Calculated properties

We ran DFT-r2SCAN on AlNiYb (space group P-62m) (remark: metallic, and in good metals electrons carry most of the heat) and found that its B/G ratio is 2.55, its speed of sound (longitudinal) is 4.05 km s⁻¹, its speed of sound (transverse waves) is 2.05 km s⁻¹, its mean sound speed is 2.30 km s⁻¹, its θ<sub>D</sub> is 264 K and its lower limit of lattice thermal conductivity is 0.67 W m⁻¹ K⁻¹.